Within rev-vdW-DF2//r2SCAN+rVV10, MoCl5 adsorbed on a full inhibitor layer of butanal (bound by butanal → C4H7O* + ½ H2; 3.8 per nm²) on Ru(0001) (clean surface) (1.57 nm² surface unit cell) (remark: not checked against measurements; it binds more strongly between the inhibitors; the adsorbed precursor is ionized, so this holds only at about one per cell) is found to have an energy change on adsorption of the intact molecule (negative if bound) of -1.14 eV.
Within rev-vdW-DF2//r2SCAN+rVV10, (cyclopentadienyl)trimethoxohafnium adsorbed on a full inhibitor layer of (dimethylamino)trimethylsilane (bound by SiMe3(NMe2) + H* → SiC3H9* + C2H7N; 2.8 per nm²), less one molecule per cell, on amorphous SiO2 with 4.1 OH per nm² (1.45 nm² cell) (remark: not checked against measurements; one patch of a glass that a learned potential made; the slab has a lower form) is found to have an energy change on adsorption of the intact molecule (negative if bound) of -0.60 eV.